First-principles data

At the HISS level, interstitial H near the interface of SiO2 on 4H-SiC(11-20) (2.2 Å into the amorphous SiO2 from interface 1, bonded to 1 O at charge +1, bonded to 1 O at charge -1) (remark: one site in one model; a metastable level in HSE06; the defect moves or rebonds away from this site; the H stays a proton, with its electrons on the stack's own atoms; its depth differs with its charge; the same calculation in HSE06 missed its lab check) shows an Et − Ev (0/-1), 4H-SiC of 2.43 eV.
At the DFT-HSE06 level, the oxygen interstitial (O_i) in the vicinity of the Al2O3–4H-SiC(0001) interface (5.2 Å into the amorphous Al2O3 from interface 2, the C face, (000-1), of 4H-SiC against Al2O3, bonded to 2 Al at charge 0, bonded to 3 Al at charge -2) (remark: one site in one model; the defect moves or rebonds away from this site; its depth differs with its charge; this method missed its lab check) shows an Et − Ev (0/-2), 4H-SiC of 0.24 eV, a 0/-2 defect level measured down from the conduction-band bottom of 4H-SiC of 2.89 eV, an Et − Ev (0/-2), a-Al2O3 of 2.22 eV and a conduction band minimum of amorphous Al2O3 minus the (0/-2) charge transition level of 3.22 eV.